monoclinic AlAu<sub>6</sub>Si (C2, monoclinic) | r²SCAN | volume per atom 18.1 Å³/atom